Computed values

When H2 adsorbed on PF3-precovered Rh(111) with 3.0 PF3 per nm² (slab area 1.01 × 10⁻¹⁴ cm² per cell) is calculated with RPBE//rev-vdW-DF2 (remark: the same calculation in rev-vdW-DF2 missed its lab check on clean surfaces; it may split as it lands), the adsorption energy (negative if bound) is -0.21 eV and the change in adsorption energy from the clean surface (positive if weaker) is 0.01 eV.
When AlMe3 adsorbed on α-cristobalite SiO2(101) with 4.9 single silanols per nm² (associative (non-dissociative) adsorption at 0.61 nm⁻²) is calculated with CCSD(T)-corrected RPA+rSE//r2SCAN+rVV10 (remark: not checked against measurements; counts from the monomer, though the vapour can be largely dimers), the adsorption energy (negative if bound) is -1.07 eV.
When SiI3OC(CH3)(CHC(CH3)(O)) on the Ni/Si-terminated NiSi(111) surface is calculated with rev-vdW-DF2 (remark: this method missed its lab check; a lower, chelated state may have been missed), the adsorption energy (negative if bound) is -2.38 eV and the formation energy (against CH4(g), H2O(g), SiH4(g), HI(g) and H2(g)) is 0.53 eV.
When O2 adsorbed on (0001)-oriented ruthenium after prior adsorption of 1.9 C₅H₅ groups per nm² (slab area 1.59 × 10⁻¹⁴ cm² per cell) is calculated with rev-vdW-DF2 (remark: this method missed its lab check on clean surfaces; an adsorbed state may be short-lived), the adsorption energy (negative if bound) is -2.40 eV.
We ran rev-vdW-DF2 on Mo(CO)6 adsorbed on bare cubic TaN(100), distorted (coverage 0.65 per nm², intact) (remark: the same calculation in r2SCAN+rVV10 missed its lab check; the thin slab distorts; the surface is metastable, as it has a lower form) and found that its adsorption energy (negative if bound) is -2.85 eV.
We ran optB88-vdW//rev-vdW-DF2 on BH3 on Co(0001) (remark: the same calculation in rev-vdW-DF2 missed its lab check) and found that its adsorption energy (negative if bound) is -2.15 eV.
When MoF3 adsorbed on Mo/N-terminated β-Mo2N(001) is calculated with optB88-vdW//rev-vdW-DF2 (remark: the same calculation in rev-vdW-DF2 missed its lab check), the adsorption energy (negative if bound) is -4.73 eV and the formation energy (against Mo(s), HF(g) and H2(g)) is -3.56 eV.
We ran rev-vdW-DF2//r2SCAN+rVV10 on N adatom on clean Cu2O(111) (0.81 adsorbates per nm²) (remark: not checked against measurements; distant slab atoms move, so it may depend on the cell's size; the surface is metastable, as it has a lower form) and found that its adsorption energy (negative if bound) is -2.82 eV and its adsorption energy (against half a free N2 molecule) is 2.33 eV.